[LDA] α-Bi2SeO5, -4.5% equibiaxial strain in (100), other strain components zero: electron band mass = 0.73 m_0
[PBE] In2CuSe3Br (space group P1), +1% [100] uniaxial strain: electron band mass = 0.17 m_0